At the DFT-r2SCAN level, In3AlP2Sb2 [Pmm2, orthorhombic] (remark: without LO-TO splitting) shows a highest-frequency Γ mode without LO–TO splitting of 357 cm⁻¹. According to DFT-r2SCAN, Rb2SrOsO6 [Fm-3m] (remark: without LO-TO splitting) has a highest-frequency Γ mode without LO–TO splitting of 839 cm⁻¹.